[HSE06+SOC] cubic neptunium monosulfide (NpS) (#225), +2.4% biaxial strain in the (001) plane: magnetic moment = 1.73 μ_B/atom